Calculations on BiOCl(001) [P4/nmm] on top of SbI$_3$(01$\bar{1}$2) [R$\bar{3}$] with r2SCAN+rVV10 yield a work per unit area to separate the interface into two free surfaces of 0.218 J m⁻², a shortest nearest-neighbor distance across the interface of 3.36 angstrom and an interface dipole barrier of 0.0108 eV. Calculations on ScSi(010) [Cmcm] on top of Zr$_2$Se(100) [Pnnm] with r2SCAN+rVV10 yield a work per unit area to separate the interface into two free surfaces of 1.66 J m⁻², a shortest nearest-neighbor distance across the interface of 2.43 angstrom and a contact potential difference Φ(ScSi) − Φ(Zr$_2$Se) of -1.28 eV.